Computed values

1. amorphous phase of InGaZnO4 (270 K/ps quench), Ga atom (bonded to 4 O; 3.37 Å from the defect) at interstitial H (charge -1; as a hydroxyl; nearest metals Zn at 2.3 Å, In at 2.5 Å, In at 2.6 Å, In at 2.7 Å and In at 2.9 Å): LAK on r2SCAN geometries (remark: such values missed their lab check; a learned potential made the glass; metals trap two of the electrons, and in HSE06 such forms are almost never as stable as charge +1) nuclear quadrupole coupling constant C_Q of ⁷¹Ga 12.0 MHz